[HSE06] ordered Ba0.5Sr0.5S2 in P2/c: theoretical band gap = 2.6 eV